Computed values

| crystal | case | functional | remark | isotropic ²⁷Al HFCC [MHz] | ²⁷Al anisotropic hyperfine constant b (A∥ = a + 2b) [MHz] |
|---|---|---|---|---|---|
| AlN | (B(Al) + Va(Al)) complex, charge -1, spin 1, about C1 symmetry, nucleus: Al with 4 N at 1.87 to 1.93 Å, 4.55 Å from the atom with the most spin | PBEsol on HSE06 geometries | the isotropic part lacks core polarization | -10.2 | 0.35 |
| alpha-Al2O3 | (F(O) + Zn(Al)) complex, charge -1, spin 1/2, about C1 symmetry, nucleus: Al with 5 O at 1.83 to 2.00 Å, 3.27 Å from the atom with the most spin | r²SCAN on HSE06 geometries | this charge is never the stable one; the isotropic part lacks core polarization | 389 | 16.7 |